V3Se4Te2 [#156], FM ordering by DFT-LDA => magnetic moment per atom 0.2 μB per atom
MnPt9Au2 [#123], +1.5% equibiaxial strain in (100), other strain components zero by GGA-PBEsol => magnetic moment per atom 0.4 μB per atom
Ir4CoAl5 [P4/mmm], +2.4% biaxial strain in the (001) plane, other dimensions held by r²SCAN => magnetic moment per atom 0.1 μB per atom
beta-O [R-3m] by HSE06+D3(BJ) => magnetic moment per atom 1.0 μB per atom
rhodochrosite (MnCO3) [R-3c] by HSE => magnetic moment per atom 0.0 μB per atom
CoAg2Cu2 [I4/mmm], +2% biaxial strain in the (001) plane, other dimensions held by DFT-LDA => magnetic moment per atom 0.3 μB per atom
CuFeBr2I2 [#1], -1% equibiaxial strain in (010) by HSE => magnetic moment per atom 0.0 μB per atom
Ni2MnFe [Pmmm] by HSE => magnetic moment per atom 2.0 μB per atom
MnFe3B4 [#15] by GGA-PBEsol => magnetic moment per atom 0.6 μB per atom
wurtzite manganese monoselenide by PBEsol+SOC (remark: not the ground state) => magnetic moment per atom 2.5 μB per atom
OsTe2Br12 [#12] by r2SCAN+rVV10 => magnetic moment per atom 0.1 μB per atom
Gd2CN2O2 [P-3m1], -0.75% biaxial strain in the (0001) plane by PBEsol+SOC => magnetic moment per atom 2.0 μB per atom